First-principles data

PbGe2C [P3m1], at 4 gigapascals by rev-vdW-DF2 -> volume 18.4 Å³ per atom
TaNb3N4 [R-3m] by DFT (PBEsol) -> volume 10.5 Å³ per atom